Calculated properties

## RhOSe (R-3m)
r2SCAN+rVV10 results
remark: the magnetic order is undecided
largest atomic moment: 0.15 μB
magnetisation: 0.04 T
size of the spin polarisation at Fermi level: 23 %
lead of parallel spins over the best other order: 1 meV per magnetic atom

## orthorhombic MnAlSi$_2$ (Cmmm, no. 65)
DFT (r2SCAN) results
magnetic moment: 0.3 μB per atom

## cubic Li$_6$Mn$_4$TeF$_{12}$ (I-43m, no. 217), transition: Néel
HSE06 fit to orders results
Curie-Weiss temperature by the fit to orders in HSE06: -43 K

## orthorhombic Ca$_2$RhSi (Pmc2$_1$, no. 26)
DFT (r2SCAN) results
volume: 23 Å³ per atom

## monoclinic CrVSiO$_4$F (C2/c, no. 15)
DFT (r2SCAN) results
volume: 12 Å³ per atom

## monoclinic Ag$_3$PdGaO$_4$ (P2$_1$/m, no. 11)
DFT (r2SCAN) results
remark: the magnetic order is undecided
largest atomic moment: 0.35 μB
magnetisation: 0.00 T
size of the spin polarisation at Fermi level: 0.00 %
lead of parallel spins over the best other order: -4 meV per magnetic atom

## Co2RuBe3 (C2/m), (310) surface
DFT (r2SCAN) results
work function: 4.8 eV

## triclinic MgWMo$_2$Se$_6$ (P-1, no. 2)
r2SCAN+rVV10 results
formation energy: -0.8 eV per atom

## GeSiS4 (I-4)
DFT (r2SCAN) results
volume: 23 Å³ per atom

## tetragonal Mn$_2$AuGa (I4/mmm, no. 139)
DFT (r2SCAN) results
calculated band gap: 0.0 eV

## monoclinic GaHf$_2$O$_4$ (Cm, no. 8)
DFT (r2SCAN) results
volume: 14 Å³ per atom

## monoclinic Sb$_2$SiS$_6$ (C2, no. 5)
r2SCAN+rVV10 results
density: 3.35 g/cm³
cohesive energy: 3.57 eV/atom

## AgInS2 (R-3m)
hybrid DFT (HSE06) results
calculated least direct gap: 0.90 eV
experimental value: AgInS2 (chalcopyrite, I-42d): band gap 1.87 eV (direct)

## orthorhombic La$_3$GaO$_6$ (Cmc2$_1$, no. 36), non-spin-polarized
DFT (r2SCAN) results
volume: 16 Å³ per atom

## low quartz (SiO$_2$)
DFT (r2SCAN) results
magnetic moment: 0.0 μB per atom

## monoclinic Pd$_2$SnRuTe$_6$ (Pm, no. 6), non-spin-polarized
r2SCAN+rVV10 results
density: 8.10 g/cm³
cohesive energy: 3.76 eV/atom
states at Fermi level: 0.323 per eV per atom